DFT results

We ran r2SCAN+U on NiMnF4 [I41md] and found that its formation energy is -2.6 eV per atom.

When Al3C [P-3m1] is calculated with r2SCAN, the volume is 14 Å³ per atom.

When SrP [P-62m, no. 189] is calculated with HSE06, the theoretical least direct gap is 1.86 eV.

We ran r2SCAN+rVV10 on SiSe3 [P21/c, no. 14] and found that its theoretical least direct gap is 1.82 eV.